Pb5SSe2Te2 in Immm, (010) surface, 9.3 Å film by vdW-DF2 => electron affinity (EA) 4.2 eV
ilmenite-type ZnGeO3 in R-3, (10-11) surface, 8.2 Å film by PBEsol => electron affinity (EA) 5.4 eV
ordered Cd<sub>0.8</sub>Zn<sub>0.2</sub>Se in R3m, rhombohedral, (11-20) face, t<sub>film</sub> = 8.5 Å by PBEsol => electron affinity (EA) 4.3 eV
RaSrCdSb<sub>2</sub> in Cmc2<sub>1</sub>, orthorhombic, (110) face, t<sub>film</sub> = 9.4 Å by HSE06 => electron affinity (EA) 2.0 eV
MoO<sub>2</sub>Cl<sub>2</sub> in Cc, monoclinic, 2D sheet, 1L nanosheet by HSE06 => electron affinity (EA) 5.7 eV
K<sub>2</sub>CdSnS<sub>4</sub> in C2, monoclinic, (100) face, t<sub>film</sub> = 10.6 Å by HSE06 => electron affinity (EA) 3.4 eV
In2Ga2BAs5 in I-4m2, (100) surface, 7.9 Å film by HSE06 => electron affinity (EA) 4.2 eV
ordered CdS<sub>0.6</sub>Se<sub>0.2</sub>Te<sub>0.2</sub> in Imm2, orthorhombic, (010) face, t<sub>film</sub> = 4.3 Å by PBEsol => electron affinity (EA) 3.8 eV
Cs<sub>2</sub>PdSb<sub>2</sub> in Cmcm, orthorhombic, (010) face, t<sub>film</sub> = 15.1 Å by r2SCAN => electron affinity (EA) 1.4 eV
Pb<sub>3</sub>Sn<sub>2</sub>Se<sub>5</sub> in R-3m, rhombohedral, (11-20) face, t<sub>film</sub> = 6.4 Å by HSE12 => electron affinity (EA) 4.1 eV
Sc<sub>2</sub>InN<sub>3</sub> in P4/nmm, tetragonal, (100) face, t<sub>film</sub> = 9.6 Å by HSE06 => electron affinity (EA) 3.1 eV
SrPd<sub>2</sub>P<sub>4</sub> in I4/mmm, tetragonal, (100) face, t<sub>film</sub> = 13.8 Å by HISS (remark: doubtful) => electron affinity (EA) 4.1 eV
ordered Cd<sub>0.25</sub>Zn<sub>0.75</sub>S<sub>0.75</sub>Se<sub>0.25</sub> in Cm, monoclinic, (010) face, t<sub>film</sub> = 5.9 Å by r2SCAN => electron affinity (EA) 3.5 eV
InGa<sub>2</sub>P<sub>3</sub> in C2, monoclinic, (100) face, t<sub>film</sub> = 17.7 Å by r2SCAN+D3(BJ)-ATM+SOC => electron affinity (EA) 3.9 eV
HfSnSSe<sub>3</sub>, neutral point defect S<sub>Sn</sub> in a sheet, supercell size: 24 atoms by MS1 (remark: doubtful) => electron affinity (EA) 5.2 eV
Pb3O4 in Pbam, (100) surface, 6.8 Å film by r2SCAN => electron affinity (EA) 4.4 eV
Ge6SnSe8, sheet by PBEsol => electron affinity (EA) 4.8 eV
La<sub>2</sub>LuScO<sub>6</sub> in P3m1, trigonal, (11-20) face, t<sub>film</sub> = 3.7 Å by HSE06 => electron affinity (EA) 1.0 eV
Ca<sub>2</sub>CrN<sub>3</sub> in P-1, triclinic, (100) face, t<sub>film</sub> = 4.7 Å by HISS => electron affinity (EA) 1.3 eV
CuGaTe<sub>2</sub>, (110)-oriented film, approximately 8 Å thick by PBEsol => electron affinity (EA) 3.9 eV
CdHg<sub>2</sub>STe<sub>2</sub> in Imm2, orthorhombic, (100) face, t<sub>film</sub> = 8.9 Å by HISS+SOC => electron affinity (EA) 4.3 eV
TlAuI<sub>6</sub> in C2/m, monoclinic, (010) face, t<sub>film</sub> = 11.2 Å by optB88-vdW => electron affinity (EA) 5.1 eV
CaCu<sub>2</sub>GeS<sub>4</sub> in I-42m, tetragonal, (100) face, t<sub>film</sub> = 14.5 Å by PBEsol => electron affinity (EA) 3.9 eV
InAl<sub>2</sub>P<sub>2</sub>Sb in Imm2, orthorhombic, (100) face, t<sub>film</sub> = 12.3 Å by r2SCAN => electron affinity (EA) 4.2 eV
VGaO3 in P63/mmc, (10-10) surface, 5.5 Å film by HSE06 (remark: doubtful) => electron affinity (EA) 3.5 eV
CuAlSe<sub>2</sub> in P4<sub>2</sub>/m, tetragonal, (101) face, t<sub>film</sub> = 4.2 Å by r2SCAN => electron affinity (EA) 3.4 eV
ZrSnPtS<sub>6</sub> in Cm, monoclinic, 2D sheet, 1L nanosheet by MS-B86bl => electron affinity (EA) 4.9 eV
ordered Sb<sub>2</sub>S<sub>0.5</sub>Se<sub>0.5</sub>Te<sub>2</sub> in Cm, monoclinic, 2D sheet, 2 layers thick by LDA (remark: doubtful) => electron affinity (EA) 4.4 eV
Cu<sub>2</sub>ZrTe<sub>3</sub> in C2/m, monoclinic, (001) face, t<sub>film</sub> = 21.4 Å by r2SCAN => electron affinity (EA) 4.2 eV
ordered Cd<sub>0.4</sub>Zn<sub>0.6</sub>S<sub>0.4</sub>Se<sub>0.6</sub> in R3m, rhombohedral, (11-20) face, t<sub>film</sub> = 8.0 Å by LDA => electron affinity (EA) 4.4 eV
ordered In<sub>0.6</sub>Al<sub>0.4</sub>P<sub>0.2</sub>Sb<sub>0.8</sub> in R3m, rhombohedral, (11-20) face, t<sub>film</sub> = 4.4 Å by HSE12s => electron affinity (EA) 3.5 eV
InGaAlP<sub>3</sub> in Cmc2<sub>1</sub>, orthorhombic, (110) face, t<sub>film</sub> = 11.6 Å by HSE06 => electron affinity (EA) 3.6 eV